DFT results

When Sc₂S₂Se (space group Immm) is calculated with r²SCAN, the lattice constant a is 3.767 Å, the lattice constant b is 5.120 Å, the lattice constant c is 11.86 Å, the density is 3.382 g/cm³ and the mean distance to the nearest neighbour is 2.594 Å.
We ran PBE0 on Li₂SnGeSe₃S (space group Cm) (+1.6% biaxial strain parallel to (100)) and found that its computed band gap is 2.91 eV.
We ran MS2 on CsLi₂As (space group R-3m) and found that its volume is 27.2 Å³ per atom.
We ran GGA-PBEsol on Sn4S5 (space group I4/m) and found that its lattice constant a is 8.794 Å, its lattice constant c is 5.550 Å, its density is 4.915 g/cm³ and its mean distance to the nearest neighbour is 2.683 Å.
When CoSn2 (space group Fm-3m) (+1% biaxial strain in the (001) plane) is calculated with GGA-PBEsol, the lowest optical phonon at the zone centre (negative if imaginary) is 137.9 cm⁻¹.
We ran HSE06+D3 on AlFBrI (space group R3m) (using the ScFBrI cell parameters) and found that its lowest optical phonon at the zone centre (negative if imaginary) is -222.4 cm⁻¹.
When SnAuAgIn (space group I-4m2) is calculated with MACE-MPA-0 (machine-learned potential), the lowest optical phonon at the zone centre (negative if imaginary) is 33.65 cm⁻¹.
When BeInAlSeS₃ (space group P1) is calculated with mBEEF, the formation energy is -0.98 eV per atom.
We ran PET-OMat-S (machine-learned potential) on In₃PAs₂ (space group Cmc2₁) and found that its formation energy is -0.23 eV per atom.
We ran GGA-PBEsol on GdCo₂Si₂ (space group I4/mmm) and found that its computed band gap is 0.00 eV.
We ran LDA on HfTaGe4 (space group C2/m) and found that its formation energy is -0.28 eV per atom.
When Sr₃ZnN₂O (space group P4/mmm) (using the Ba₃ZnN₂O cell parameters) is calculated with r²SCAN, the mean distance to the nearest neighbour is 2.255 Å and the mean distance from the Sr site to its first shell of neighbours is 2.831 Å.